At the DFT (r2SCAN) level, Li8TaNb7O24 (R3) shows a bulk modulus of 119 GPa. According to r2SCAN+rVV10, the (10-4) surface of Sc6Cu2O (P21/c) has a surface energy of 1.74 J/m².